Compound & Case & Theory & Remark & Result \\
\hline
CH3Cl(ads) on TiSi2(021) (C49 structure, Si termination, a < c < b) & - & RPBE//rev-vdW-DF2 & the same calculation in rev-vdW-DF2 missed its lab check & adsorption energy (negative if bound) 0.07 eV; formation energy (against CH4(g), HCl(g) and H2(g)) 1.01 eV \\
ZnEt2 adsorbed on aminated monoclinic HfO2(001), with 3.8 bridging NH2 and 3.8 bridging OH per nm² & not dissociated, surface concentration 0.95E14 cm-2 & rev-vdW-DF2//r²SCAN+rVV10 & not checked against measurements; the surface is metastable, as it has a lower form & adsorption energy (negative if bound) -0.77 eV \\
(1,5-cyclooctadiene)(ethylcyclopentadienyl)iridium adsorbed on hydroxylated α-Al2O3(0001), with 15.3 bridging OH per nm² & not dissociated, surface concentration 0.73E14 cm-2 & r²SCAN+rVV10 & not checked against measurements & adsorption energy (negative if bound) -0.98 eV \\
Me2AlCl on bare InP(110) & not dissociated, surface concentration 0.68E14 cm-2 & r²SCAN+rVV10 & this method missed its lab check; counts from the monomer, though the vapour can be largely dimers & adsorption energy (negative if bound) -1.87 eV \\
MgCp2 adsorbed on hydroxylated monoclinic ZrO2(-111), with 4.5 bridging OH per nm² & not dissociated, surface concentration 0.75E14 cm-2 & ωB97M-V//r²SCAN+rVV10 & not checked against measurements; partly dissociated, with a bond stretched by over 18%; a bond of the surface opens & adsorption energy (negative if bound) -1.74 eV \\
O3 on an a-SiO2 slab with a surface density of 4.1 F per nm² & not dissociated, surface concentration 0.69E14 cm-2 & HSE06-D3//r²SCAN+rVV10 & not checked against measurements; one small patch, and a learned potential made the glass; the surface is metastable, as it has a lower form & adsorption energy (negative if bound) -0.25 eV \\
SiH2(NEt2)2 adsorbed on bare Si0.5Ge0.5(100), with buckled dimers (p(2×2)) & not dissociated, surface concentration 0.41E14 cm-2 & RPBE-D3//r²SCAN+rVV10 & the same calculation in r2SCAN+rVV10 missed its lab check; one random arrangement of the alloy & adsorption energy (negative if bound) -1.28 eV \\
CO_ad on the mixed Ni–Si termination of NiSi(111) already covered by Si adatoms at an areal density of 13.0 nm⁻² & cell cross-section 1.16 nm^2 & RPBE//rev-vdW-DF2 & the same calculation in rev-vdW-DF2 missed its lab check on clean surfaces & adsorption energy (negative if bound) 0.18 eV; change in adsorption energy from the clean surface (positive if weaker) 0.86 eV \\
CH3C(CH2)OH(ads) on Ru(10-15) & - & optB88-vdW//rev-vdW-DF2 & the same calculation in rev-vdW-DF2 missed its lab check & adsorption energy (negative if bound) -1.93 eV; formation energy (against CH4(g), H2O(g) and H2(g)) 1.38 eV \\
phenol adsorbed on Si(100)-(2×1), with one H on each dimer atom & not dissociated, surface concentration 0.85E14 cm-2 & RPBE-D3//r²SCAN+rVV10 & not checked against measurements & adsorption energy (negative if bound) -0.36 eV \\
H2S on the bare nickel (100) surface & not dissociated, surface concentration 1.04E14 cm-2 & r²SCAN+rVV10 & this method missed its lab check; at best metastable, as a reacted form is lower in r2SCAN+rVV10 & adsorption energy (negative if bound) -1.33 eV \\
atomic Cl adsorbed on Si-terminated tetragonal MoSi2(112) precovered with 7.3 N per nm² & 1.24 nm² cell & optB88-vdW//rev-vdW-DF2 & the same calculation in rev-vdW-DF2 missed its lab check on clean surfaces; the surface itself rearranges; the layer has a lower arrangement that the search missed; may include a further rebuilding of the surface & adsorption energy (negative if bound) -3.77 eV; change in adsorption energy from the clean surface (positive if weaker) -0.01 eV \\